amorphous indium gallium zinc oxide with an atomic ratio of In:Ga:Zn = 1:4:1, Ga atom (bonded to 5 O; 2.59 Å from the defect) at interstitial H (charge -1; as a hydroxyl; nearest metals Ga at 2.4 Å, Ga at 2.5 Å, Ga at 2.6 Å, Ga at 3.0 Å and In at 3.1 Å) by r²SCAN (remark: not checked against measurements; a learned potential made the glass; metals trap two of the electrons, and in HSE06 such forms are almost never as stable as charge +1; without the cell's charged background, about 0.2 eV higher per unit of positive charge; with the core hole its sign may differ) -> initial-state Ga 1s binding-energy shift (relative to its element's mean in the defect-free film) -0.06 eV, initial-state Ga 1s binding-energy shift (relative to the same atom without the defect) 0.34 eV
amorphous Ga-Zn mixed oxide with a molar Ga-to-Zn ratio of 1:1, Ga atom (bonded to 4 O; 1.73 Å from the defect) at an O vacancy (charge +2; the missing O was bonded to 2 Ga and 1 Zn; nearest metals Ga at 1.7 Å, Ga at 2.0 Å, Zn at 2.3 Å, Ga at 2.6 Å and Ga at 2.7 Å) by r²SCAN (remark: not checked against measurements; a learned potential made the glass; without the cell's charged background, about 0.2 eV higher per unit of positive charge; with the core hole its sign may differ) -> initial-state Ga 1s binding-energy shift (relative to its element's mean in the defect-free film) 0.58 eV, initial-state Ga 1s binding-energy shift (relative to the same atom without the defect) 0.59 eV